Computed values

| crystal | symmetry | case | experiment | method | remark | compression modulus [GPa] |
|---|---|---|---|---|---|---|
| orthorhombic ZrTa | #65 | - | - | PET-OMat-S (machine-learned potential) | - | 121 |
| hcp Sr | P63/mmc | - | Sr (fcc, Fm-3m): bulk modulus 11.61 GPa (298 K, annealed) | r²SCAN | - | 12 |
| orthorhombic Al₄NAs₃ | #25 | - | - | PET-OMat-S (machine-learned potential) | - | 79 |
| tetragonal HfTaC₂ | #123 | - | - | PBEsol | - | 300 |
| face-centered cubic Li | - | - | Li (phase not stated): bulk modulus 11.6 GPa (measurement temperature between 1 and 300 K) | PBE | - | 14 |
| rhombohedral ordered Mg₀.₅Zn₀.₅Se | #160 | - | - | PET-MAD-S 1.6 (machine-learned potential) | - | 53 |
| rhombohedral ordered Mg₀.₅Zn₀.₅Te | #160 | - | - | PBEsol | - | 42 |
| trigonal Cd₃MgZn₂O₆ | #157 | - | - | MACE-MPA-0 (machine-learned potential) | - | 101 |
| hexagonal MnFeGe₂ | #191 | - | - | PET-OMat-S (machine-learned potential) | - | 131 |
| monoclinic Sr₄AlNbO₈ | #12 | - | - | PBE | - | 121 |
| hexagonal WRh | #187 | - | - | LDA | - | 333 |
| tetragonal Cs₃Rb₂Br₂I₃ | #139 | - | - | PBEsol | - | 11 |
| hexagonal Sc₂MnO₃S | #187 | - | - | PET-OMat-S (machine-learned potential) | doubtful: it relaxed to a cell whose proportions differ from the given one's by over 8% | 47 |
| trigonal Ga₆PAs₅ | #156 | - | - | PET-OMAD-S (machine-learned potential) | - | 66 |
| trigonal In₆GaAlN₈ | #156 | - | - | GFN1-xTB (tight binding) | - | 82 |
| monoclinic LuTiSi₂O₇ | #15 | - | - | SevenNet-l3i5 (machine-learned potential) | - | 152 |
| monoclinic CaCdBr₄ | #10 | - | - | PBE+D3(BJ) | - | 17 |
| h-MgO | #194 | - | MgO (periclase, Fm-3m): bulk modulus 162.2 GPa | TPSS | - | 130 |
| MgTe | Fm-3m | started as rocksalt | - | r²SCAN+D3(BJ)-ATM | - | 52 |
| half-Heusler YPdSb | F-43m | - | - | SevenNet-l3i5+D3(BJ) (machine-learned potential) | - | 92 |
| rhombohedral In₅Sn | #155 | - | - | PBEsol | - | 45 |
| monoclinic RuCoNi₂ | #9 | - | - | SevenNet-l3i5 (machine-learned potential) | - | 233 |
| trigonal CrTiTaN₃ | #164 | - | - | PET-OMat-S (machine-learned potential) | - | 247 |
| wurtzite GaP | #186 | - | GaP (F-43m): bulk modulus 88.3 GPa | PET-OMat-S (machine-learned potential) | - | 77 |
| InGa2AlSb4 | R3m | - | - | LDA | - | 52 |
| monoclinic HfZrTiN₃ | #12 | - | - | PET-OMat-S (machine-learned potential) | - | 236 |
| cubic Ca₂FeH₆ | #225 | - | - | MACE-MPA-0 (machine-learned potential) | - | 70 |
| YAlGa4N6 | Cm | - | - | SevenNet-l3i5 (machine-learned potential) | - | 154 |
| Zn2SSe | P3m1 | - | - | Stillinger-Weber (force field) | - | 84 |
| Ga2AlAs2Sb | P3m1 | - | - | PBE | - | 56 |
| orthorhombic ZnAuCu | #74 | - | - | PET-MAD-S 1.6 (machine-learned potential) | - | 113 |
| trigonal Hg₃S₂Se | #156 | - | - | PBE | - | 47 |